DFT results

At the r²SCAN level, Zr2RuPtBi2 intermetallic (I-42d) shows a net magnetic moment μ of 0.0 μ_B/atom.
According to HSE06, HfNiSi (hafnium nickel silicide) (Pnma) has a calculated VBM–CBM gap of 0.0 eV.
At the r²SCAN level, MgZnSi2P4 (Pc) shows a ΔHf of -0.4 eV per atom.
According to r2SCAN+rVV10, NdVO4 (I41/amd) has a volumetric mass density of 4.98 g cm⁻³ and a formation energy with respect to competing phases of -233 meV atom⁻¹.